DFT results

Q: What does r2SCAN meta-GGA give for Co replacing Al at the θ-CuAl2(001)/WC-type TaN(0001) coincidence interface (Al-terminated CuAl2, N-terminated TaN) (most stable site, one solute atom per 1.08 nm², matched at 3:15 surface cells, rotated by 15°, TaN strained by 0.1% and -3.7%) (remark: an idealized interface, with no sites tried inside the TaN)?
A: The minimum Co-Al distance from the solute is 2.44 Å, the minimum Co-Cu distance from the solute is 2.51 Å, the Bader charge on the Co solute atom is -1.68 e, the Hirshfeld-projected local moment on the Co impurity atom is 0.88 μ_B and the Voronoi volume V_V of solute Co is 14.0 Å³.

Task: estimate the r2SCAN meta-GGA result for Co on the Sc site at the coincidence interface between Al3Sc(111) and Ti-terminated TiN(111) (most stable site, one solute atom per 0.87 nm², matched at 1:4 surface cells, rotated by 0°, TiN strained by -3.4% and -3.4%) (remark: an idealized interface, with no sites tried inside the TiN).
Answer: minimum Co-Al distance from the solute 2.56 Å, minimum Co-Ti distance from the solute 3.12 Å, Bader charge on the Co solute atom -1.26 e, Hirshfeld-projected local moment on the Co impurity atom 1.39 μ_B and Voronoi volume V_V of solute Co 15.6 Å³